Compound & Symmetry & Method & Remark & Computed absorption onset relative to the band gap [eV] & Threshold energy for direct absorption of 10 per micrometer [eV] & Direct optical absorption coefficient α at λ = 589 nm [per μm] & Ideal solar cell efficiency η (thickness L = 0.5 μm, direct absorption) [%] \\
\hline
gold(I) chloride & I41/amd & r²SCAN shifted to the HSE06 gap with spin–orbit coupling & - & 0.09 & 3.07 & 1.9 & 23.4 \\
Ba3Ta2S8 & P2/m & r²SCAN+rVV10 shifted to the HSE06 gap & - & 0.35 & 2.27 & 5.5 & 21.9 \\
CsFeS2 & Immm & r²SCAN+rVV10 shifted to the HSE06 gap & - & 0.26 & 2.93 & 0.00 & 6.6 \\
Sr2ZnBiP & P21/m & r²SCAN+rVV10 shifted to the HSE06 gap & - & 0.12 & 1.76 & 27 & 23.8 \\
Cs2NaCrI6 & P-3m1 & r²SCAN+U+rVV10 shifted to the HSE06 gap & - & 0.33 & 2.40 & 0.017 & 14.6 \\
Rb2US2Br2 & I4/mmm & r²SCAN+rVV10 shifted to the HSE06 gap & - & 0.26 & 2.88 & 0.00 & 9.2 \\
La2ZrN2Se2 & I4/mmm & r²SCAN shifted to the HSE06 gap & - & 0.05 & 2.89 & 3.8 & 29.0 \\
CdZnAsI & R3m & r²SCAN+rVV10 shifted to the HSE06 gap & - & 0.06 & 2.86 & 4.7 & 27.3 \\
EuSnI4 & C2/m & r²SCAN+rVV10 shifted to the HSE06 gap & - & 0.64 & 4.89 & 0.00 & 5.7 \\
MgCdZn2O4 & I-42m & r²SCAN shifted to the HSE06 gap & - & 0.04 & 3.18 & 0.00 & 12.0 \\
Na2ZnMnO4 & P2/m & r²SCAN+U shifted to the HSE06 gap & - & 0.77 & 3.98 & 0.00 & 3.4 \\
CuMgPt2O6 & Cmmm & r²SCAN shifted to the HSE06 gap & - & 0.38 & 3.38 & 0.00 & 7.9 \\
MgPTe3 & C2/m & r²SCAN+rVV10 shifted to the HSE06 gap & - & 0.58 & 2.39 & 1.4 & 15.9 \\
Bi3In5S12 & C2/m & r²SCAN shifted to the HSE06 gap & - & 0.31 & 2.84 & 0.00 & 14.1 \\
SrCa3Te4 & Cmmm & r²SCAN shifted to the HSE06 gap with spin–orbit coupling & - & 1.02 & 3.33 & 0.00 & 2.7 \\
CaSn2S3 & P-3m1 & r²SCAN shifted to the HSE06 gap & - & 0.59 & 2.23 & 7.0 & 19.3 \\
PdAuF6 & P-1 & r²SCAN shifted to the HSE06 gap & - & 0.52 & 2.35 & 0.00 & 13.0 \\
RuS2 & Pnnm & r²SCAN shifted to the HSE06 gap & - & 0.59 & 2.62 & 0.00 & 11.1 \\
EuAl2Te4 & P4/nbm & r²SCAN+rVV10 shifted to the HSE06 gap & - & 0.60 & 4.56 & 0.32 & 13.2 \\
CsLiFe2I8 & P-3 & r²SCAN+U+rVV10 shifted to the HSE06 gap & - & 0.11 & 2.47 & 0.00 & 15.1 \\
Na2Cr2HfS6 & C2/m & r²SCAN shifted to the HSE06 gap & - & 0.12 & 2.84 & 0.00 & 8.4 \\
Cs2IrCl2F4 & I4/mmm & r²SCAN+rVV10 shifted to the HSE06 gap & - & 3.13 & 5.78 & 0.30 & 3.1 \\
CsBeUS4 & P21/m & r²SCAN+rVV10 shifted to the HSE06 gap & - & 0.00 & 1.47 & 9.6 & 31.7 \\
Cu2NiO4 & C2/c & r²SCAN+U shifted to the HSE06 gap & - & 0.12 & 2.12 & 9.4 & 27.9 \\
Li3Pm2TbSe6 & C2/m & r²SCAN shifted to the HSE06 gap & 4f levels left out & 1.05 & 3.32 & 0.00 & 1.7 \\
C18H18Cu3N18Na2O6 & P-1 & r²SCAN+rVV10 shifted to the HSE06 gap & - & 0.18 & 3.38 & 0.00 & 10.4 \\
Cs3NaNp2S6 & C2/m & r²SCAN+rVV10 shifted to the HSE06 gap & - & 0.01 & 3.49 & 0.00 & 10.9 \\
C10H6Te2 & P-1 & r²SCAN+rVV10 shifted to the HSE06 gap & - & 0.16 & 3.01 & 0.00 & 6.8 \\
KHgF6 & P-1 & r²SCAN shifted to the HSE06 gap & - & 0.03 & 2.36 & 0.00 & 17.2 \\
K2NaGaAs2 & Ibam & r²SCAN+rVV10 shifted to the HSE06 gap & - & 0.15 & 2.25 & 3.8 & 24.8 \\
Tl3PrPm2Te6 & C2/m & r²SCAN+rVV10 shifted to the HSE06 gap & 4f levels left out & 1.27 & 2.76 & 0.092 & 6.0 \\
Pb2WF8 & P-1 & r²SCAN+U+rVV10 shifted to the HSE06 gap & - & 1.10 & 5.53 & 0.00 & 2.3 \\